Computed values

We ran MACE-MPA-0 (machine-learned potential) on rhombohedral Sc₄Ir₂Pt [#166] and found that its Hill-averaged shear modulus G_H is 46.15 GPa, its E_VRH is 123.2 GPa, its single-crystal elastic constant C11 is 186.3 GPa, its single-crystal elastic constant C12 is 98.12 GPa, its single-crystal elastic constant C13 is 97.74 GPa and its single-crystal elastic constant C33 is 162.0 GPa.
When rhombohedral Be₃CdZn₃Se₇ [#160] is calculated with DFT (PBEsol), the electron effective mass m* is 0.16 m_e.